## amorphous In-Ga-Zn oxide (In:Ga:Zn = 3:1:1), O atom (bonded to 2 In and 2 Ga at 1.93 to 2.27 Å), defect-free, quenched sample 1
r2SCAN with semicore states results
remark: such values missed their lab check; a learned potential made the glass
¹⁷O quadrupolar coupling constant C_Q: 2.62 MHz

## InGaZnO4 in the amorphous state, O atom (bonded to 1 In and 2 Zn; 3.68 Å from the defect) at interstitial H (charge -1; as a hydroxyl; nearest metals Zn at 2.2 Å, Ga at 2.2 Å, Ga at 2.6 Å, Zn at 2.8 Å and In at 3.1 Å)
HSE06 on r2SCAN geometries results
remark: such values missed their lab check; a learned potential made the glass; metals trap two of the electrons, and in HSE06 such forms are almost never as stable as charge +1; includes a lasting rearrangement of the glass
¹⁷O quadrupolar coupling constant C_Q: 6.21 MHz

## amorphous indium zinc oxide with an atomic In:Zn ratio of 1:2, O atom (bonded to 2 In and 2 Zn; 2.46 Å from the defect) at interstitial H (charge -1; as H on metal; nearest metals Zn at 1.6 Å, In at 2.0 Å, Zn at 2.3 Å, Zn at 2.8 Å and In at 3.3 Å)
r2SCAN results
remark: such values missed their lab check; a learned potential made the glass; usually not the lowest form at this charge
¹⁷O quadrupolar coupling constant C_Q: 1.83 MHz
electric field gradient asymmetry parameter: 0.49

## amorphous indium gallium zinc oxide with an atomic ratio of In:Ga:Zn = 4:2:3, O atom (bonded to 3 In and 1 Zn; 2.70 Å from the defect) at an O vacancy holding one H (charge -1; as H on metal; the missing O was bonded to 2 In and 1 Zn; nearest metals In at 1.7 Å, In at 2.1 Å, Zn at 2.1 Å, In at 3.4 Å and In at 3.5 Å)
r2SCAN results
remark: such values missed their lab check; a learned potential made the glass; metals trap two of the electrons, and in HSE06 such forms are almost never as stable as charge +1
¹⁷O quadrupolar coupling constant C_Q: 1.75 MHz
electric field gradient asymmetry parameter: 0.68

## amorphous In-Zn oxide (In:Zn = 1:3), O atom (of a hydroxyl; neighbours Zn at 1.98 Å (which has 3 O), In at 2.18 Å (5 O), Zn at 2.21 Å (5 O); H at 1.012 Å; 1.01 Å from the defect) at an O vacancy holding two H (charge +2; as one H on metal and a hydroxyl; the missing O was bonded to 1 In and 3 Zn; nearest metals Zn at 1.9 Å, Zn at 1.9 Å, In at 2.4 Å, Zn at 2.5 Å and Zn at 3.0 Å)
HSE06 on r2SCAN geometries results
remark: such values missed their lab check; a learned potential made the glass
¹⁷O quadrupolar coupling constant C_Q: -4.11 MHz
electric field gradient asymmetry parameter: 0.65

## amorphous indium gallium oxide with an atomic In:Ga ratio of 1:1, O atom (bonded to 1 In and 2 Ga at 1.82 to 2.11 Å), sample 1, generated by quenching, no defect introduced
HSE06 on r2SCAN geometries results
remark: such values missed their lab check; a learned potential made the glass
¹⁷O quadrupolar coupling constant C_Q: 6.51 MHz

## amorphous gallium zinc oxide with an atomic Ga:Zn ratio of 5:1, O atom (bonded to 3 Ga at 1.84 to 1.94 Å), sample 2, generated by quenching, no defect introduced
r2SCAN results
remark: such values missed their lab check; a learned potential made the glass
¹⁷O quadrupolar coupling constant C_Q: 4.38 MHz
electric field gradient asymmetry parameter: 0.78

## amorphous indium gallium zinc oxide with an atomic ratio of In:Ga:Zn = 3:1:2, O atom (bonded to 4 In; 3.49 Å from the defect) at an O vacancy (charge +2; the missing O was bonded to 3 In and 1 Zn; nearest metals Zn at 1.9 Å, In at 2.3 Å, In at 2.4 Å, In at 2.6 Å and In at 3.4 Å)
LAK on r2SCAN geometries results
remark: such values missed their lab check; a learned potential made the glass; includes a lasting rearrangement of the glass
¹⁷O quadrupolar coupling constant C_Q: -1.13 MHz

## amorphous In-Ga-Zn oxide (In:Ga:Zn = 1:1:4), O atom (bonded to 1 Ga and 3 Zn at 1.86 to 2.06 Å), defect-free, quenched sample 4
LAK on r2SCAN geometries results
remark: such values missed their lab check; a learned potential made the glass
¹⁷O quadrupolar coupling constant C_Q: -2.34 MHz

## amorphous indium gallium zinc oxide with an atomic ratio of In:Ga:Zn = 1:3:6, O atom (bonded to 1 In and 2 Ga at 1.83 to 2.13 Å), sample 2, generated by quenching, no defect introduced
LAK on r2SCAN geometries results
remark: such values missed their lab check; a learned potential made the glass
¹⁷O quadrupolar coupling constant C_Q: 4.20 MHz

## amorphous In-Ga-Zn oxide (In:Ga:Zn = 2:1:1), O atom (bonded to 3 In and 1 Zn; 3.06 Å from the defect) at an O vacancy (charge +2; the missing O was bonded to 2 In and 2 Ga; nearest metals In at 2.2 Å, In at 2.5 Å, Ga at 2.5 Å, Ga at 2.6 Å and In at 3.0 Å)
LAK on r2SCAN geometries results
remark: such values missed their lab check; a learned potential made the glass; includes a lasting rearrangement of the glass
¹⁷O quadrupolar coupling constant C_Q: 2.45 MHz

## amorphous indium gallium zinc oxide with an atomic ratio of In:Ga:Zn = 2:1:3, O atom (bonded to 3 In and 1 Zn; 3.14 Å from the defect) at an O vacancy holding one H (charge +1; as H on metal; the missing O was bonded to 1 In and 2 Zn; nearest metals Zn at 2.0 Å, Zn at 2.2 Å, In at 2.5 Å, Zn at 3.0 Å and In at 3.1 Å)
HSE06 on r2SCAN geometries results
remark: such values missed their lab check; a learned potential made the glass
¹⁷O quadrupolar coupling constant C_Q: 2.73 MHz

## amorphous indium zinc oxide with an atomic In:Zn ratio of 5:1, O atom (bonded to 4 In; 3.49 Å from the defect) at interstitial H (charge -1; as H on metal; nearest metals Zn at 1.6 Å, In at 1.9 Å, In at 2.9 Å, Zn at 3.1 Å and In at 3.5 Å)
r2SCAN results
remark: such values missed their lab check; a learned potential made the glass; usually not the lowest form at this charge
¹⁷O quadrupolar coupling constant C_Q: 1.39 MHz
electric field gradient asymmetry parameter: 0.09

## amorphous indium gallium zinc oxide with an atomic ratio of In:Ga:Zn = 1:1:2, O atom (bonded to 2 In and 2 Zn; 3.09 Å from the defect) at an O vacancy (charge 0; the missing O was bonded to 1 In and 3 Zn; nearest metals In at 1.6 Å, Zn at 1.8 Å, Zn at 2.3 Å, Zn at 2.4 Å and Ga at 3.6 Å)
LAK on r2SCAN geometries results
remark: such values missed their lab check; a learned potential made the glass
¹⁷O quadrupolar coupling constant C_Q: -2.74 MHz

## amorphous indium gallium zinc oxide with an atomic ratio of In:Ga:Zn = 5:1:6, O atom (bonded to 2 In, 1 Ga and 1 Zn; 3.89 Å from the defect) at interstitial H (charge +1; as a hydroxyl; nearest metals Zn at 2.5 Å, Zn at 2.6 Å, In at 2.7 Å, In at 3.0 Å and Zn at 3.3 Å)
r2SCAN results
remark: such values missed their lab check; a learned potential made the glass; the sign means little, as η is near 1
¹⁷O quadrupolar coupling constant C_Q: -2.95 MHz
electric field gradient asymmetry parameter: 0.91

## amorphous indium zinc oxide with an atomic In:Zn ratio of 1:5, O atom (bonded to 2 In and 2 Zn; 2.71 Å from the defect) at interstitial H (charge -1; as a hydroxyl; nearest metals Zn at 2.3 Å, Zn at 2.4 Å, Zn at 2.4 Å, Zn at 2.5 Å and In at 2.8 Å)
HSE06 on r2SCAN geometries results
remark: such values missed their lab check; a learned potential made the glass; it may ionize in a larger cell; metals trap two of the electrons, and in HSE06 such forms are almost never as stable as charge +1
¹⁷O quadrupolar coupling constant C_Q: -2.00 MHz

## amorphous indium gallium zinc oxide with an atomic ratio of In:Ga:Zn = 10:1:1, O atom (bonded to 3 In; 3.72 Å from the defect) at interstitial H (charge -1; as H on metal; nearest metals In at 1.8 Å, In at 1.8 Å, In at 3.2 Å, In at 3.3 Å and In at 3.5 Å)
LAK on r2SCAN geometries results
remark: such values missed their lab check; a learned potential made the glass; usually not the lowest form at this charge; includes a lasting rearrangement of the glass
¹⁷O quadrupolar coupling constant C_Q: 4.97 MHz

## amorphous In-Ga-Zn oxide (In:Ga:Zn = 3:2:1), O atom (bonded to 2 In and 1 Ga; 3.96 Å from the defect) at interstitial H (charge -1; as H on metal; nearest metals In at 1.7 Å, Zn at 2.8 Å, In at 3.1 Å, Ga at 3.2 Å and Ga at 3.2 Å)
r2SCAN results
remark: such values missed their lab check; a learned potential made the glass; usually not the lowest form at this charge
¹⁷O quadrupolar coupling constant C_Q: 4.11 MHz
electric field gradient asymmetry parameter: 0.35

## amorphous indium gallium zinc oxide with an atomic ratio of In:Ga:Zn = 5:1:3, O atom (bonded to 2 In, 1 Ga and 1 Zn; 3.46 Å from the defect) at interstitial H (charge -1; as a hydroxyl; nearest metals Zn at 2.4 Å, Zn at 2.5 Å, In at 2.5 Å, In at 2.9 Å and In at 3.3 Å)
LAK on r2SCAN geometries results
remark: such values missed their lab check; a learned potential made the glass; it may ionize in a larger cell; metals trap two of the electrons, and in HSE06 such forms are almost never as stable as charge +1; includes a lasting rearrangement of the glass
¹⁷O quadrupolar coupling constant C_Q: 2.23 MHz

## amorphous In-Ga-Zn oxide (In:Ga:Zn = 1:2:1), O atom (bonded to 3 Ga at 1.83 to 1.95 Å), defect-free, quenched sample 3
LAK on r2SCAN geometries results
remark: such values missed their lab check; a learned potential made the glass
¹⁷O quadrupolar coupling constant C_Q: 6.63 MHz

## amorphous gallium zinc oxide with an atomic Ga:Zn ratio of 1:1, O atom (bonded to 1 Ga and 3 Zn; 2.64 Å from the defect) at an O vacancy holding one H (charge +1; as H on metal; the missing O was bonded to 2 Ga and 2 Zn; nearest metals Ga at 1.8 Å, Zn at 2.0 Å, Ga at 2.5 Å, Zn at 2.7 Å and Zn at 2.9 Å)
HSE06 on r2SCAN geometries results
remark: such values missed their lab check; a learned potential made the glass
¹⁷O quadrupolar coupling constant C_Q: 3.13 MHz

## amorphous indium gallium zinc oxide with an atomic ratio of In:Ga:Zn = 1:3:2, O atom (bonded to 2 Ga and 2 Zn at 1.89 to 2.16 Å), sample 2, generated by quenching, no defect introduced
LAK on r2SCAN geometries results
remark: such values missed their lab check; a learned potential made the glass
¹⁷O quadrupolar coupling constant C_Q: 3.74 MHz

## In2O3 in the amorphous state, O atom (bonded to 3 In at 2.03 to 2.15 Å), sample 3, generated by quenching, no defect introduced
LAK on r2SCAN geometries results
remark: such values missed their lab check; a learned potential made the glass
¹⁷O quadrupolar coupling constant C_Q: 3.30 MHz

## amorphous indium gallium zinc oxide with an atomic ratio of In:Ga:Zn = 2:2:1, O atom (bonded to 3 In and 1 Ga at 1.90 to 2.29 Å), sample 3, generated by quenching, no defect introduced
r2SCAN results
remark: such values missed their lab check; a learned potential made the glass
¹⁷O quadrupolar coupling constant C_Q: -1.45 MHz
electric field gradient asymmetry parameter: 0.57

## Ga2O3 in the amorphous state, O atom (bonded to 3 Ga; 3.83 Å from the defect) at interstitial H (charge +1; as a hydroxyl; nearest metals Ga at 2.5 Å, Ga at 2.6 Å, Ga at 2.9 Å, Ga at 3.0 Å and Ga at 3.3 Å)
HSE06 on r2SCAN geometries results
remark: such values missed their lab check; a learned potential made the glass
¹⁷O quadrupolar coupling constant C_Q: 4.40 MHz

## amorphous In-Ga oxide (In:Ga = 1:5), O atom (bonded to 3 Ga; 3.63 Å from the defect) at interstitial H (charge +1; as a hydroxyl; nearest metals Ga at 2.5 Å, Ga at 2.5 Å, Ga at 2.7 Å, Ga at 2.8 Å and Ga at 3.1 Å)
LAK on r2SCAN geometries results
remark: such values missed their lab check; a learned potential made the glass
¹⁷O quadrupolar coupling constant C_Q: 5.50 MHz

## amorphous In-Zn oxide (In:Zn = 1:1), O atom (bonded to 2 In and 2 Zn; 2.47 Å from the defect) (the higher in coupling of 2 such) at interstitial H (charge -1; as H on metal; nearest metals Zn at 1.7 Å, Zn at 1.8 Å, In at 2.8 Å, Zn at 2.9 Å and Zn at 3.1 Å)
HSE06 on r2SCAN geometries results
remark: such values missed their lab check; a learned potential made the glass; usually not the lowest form at this charge
¹⁷O quadrupolar coupling constant C_Q: 3.80 MHz